DFT-r2SCAN predicts that triclinic Ge7Si25 [P1] has a static dielectric constant ε0 of 12.3.